DFT results

| formula | symmetry | case | theory | result |
|---|---|---|---|---|
| rhombohedral NaDyS2 | R-3m | - | r²SCAN | Fröhlich polaron constant α of conduction electrons 1.89; electron polaron stabilization energy 73 meV; electron polaron effective mass 0.80 m₀; hole Fröhlich coupling constant 2.27; Eb (hole polaron) 88 meV; polaron effective mass mp* (holes) 1.5 m₀ |
| monoclinic Ag2GeF6 | P21/c | electrons | HSE06 + spin-orbit coupling | Seebeck coefficient α for a doping density of 1e+18/cm³ at 600 K -493 uV/K; Seebeck coefficient α for a doping density of 1e+19/cm³ at 600 K -298 uV/K; Seebeck coefficient α for a doping density of 1e+20/cm³ at 600 K -124 uV/K |
| orthorhombic PdSnS | Pca21 | - | r²SCAN | F_vib including zero-point energy at 50 K 34 meV/atom; F_vib including zero-point energy at 100 K 30 meV/atom; F_vib including zero-point energy at 200 K 13 meV/atom; F_vib including zero-point energy at 298 K -15 meV/atom; F_vib including zero-point energy at 600 K -142 meV/atom; F_vib including zero-point energy at 1000 K -371 meV/atom |
| CaZn(AsO4)F | C2/c | holes | HSE06 + spin-orbit coupling | Seebeck coefficient α for a doping density of 1e+18/cm³ at room temperature 703 uV/K; Seebeck coefficient α for a doping density of 1e+19/cm³ at room temperature 505 uV/K; Seebeck coefficient α for a doping density of 1e+20/cm³ at room temperature 310 uV/K; Seebeck coefficient α for a doping density of 1e+21/cm³ at room temperature 136 uV/K |